Al2InScO6 in R3, #146 / DFT-r2SCAN (remark: doubtful: it includes the strain energy of another functional's geometry) / excess enthalpy over a mechanical mixture of R32 ScAlO3 and R32 InAlO3: -0.852 meV atom⁻¹